With r²SCAN with HSE06 band edges, we obtain for Ir on Al's site in Ga3AlP4 (space group P-43m) (an ordered alloy, in the growth that favours it most, with chemical potentials relative to the elements of -1.21 eV for Ir and -0.86 eV for Al) (remark: an unsure finite-size correction; not checked against measurements) a defect formation energy at the valence band maximum (q = -4) of 11.38 eV. Calculations on Nb-site Ag (Ag_{Nb}) in ferroelectric LN (with the pure elements as reservoirs) with HSE06 hybrid DFT (remark: an unsure finite-size correction; a hybrid suits this metal reservoir poorly; not checked against measurements) yield a defect formation energy at the valence band maximum (q = +6) of 7.53 eV. With r²SCAN with HSE06 band edges, we obtain for In-site Na (Na_{In}) in cubic Al3InP4 (space group P-43m) (an ordered alloy, in the growth that favours it most, with chemical potentials relative to the elements of -0.73 eV for Na and -0.47 eV for In) (remark: not checked against measurements) a defect formation energy at the valence band maximum (q = +1) of 2.73 eV, a defect formation energy at the valence band maximum (q = 0) of 3.10 eV, a defect formation energy at the valence band maximum (q = -1) of 3.91 eV, a defect formation energy at the valence band maximum (q = -2) of 5.06 eV and a defect formation enthalpy with the Fermi energy at midgap of 2.66 eV. With r²SCAN with HSE06 band edges, we obtain for Si-site Re (Re_{Si}) in tetragonal zirconium orthosilicate (ZrSiO4) (space group I4_1/amd) (in the growth that favours it most, with chemical potentials relative to the elements of -0.71 eV for Re and -5.08 eV for Si) (remark: not checked against measurements) a defect formation energy at the valence band maximum (q = +3) of -4.46 eV, a defect formation energy at the valence band maximum (q = +2) of -2.86 eV, a defect formation energy at the valence band maximum (q = +1) of -0.40 eV, a defect formation energy at the valence band maximum (q = 0) of 3.40 eV, a defect formation energy at the valence band maximum (q = -1) of 8.41 eV and a defect formation energy at the valence band maximum (q = -2) of 13.97 eV.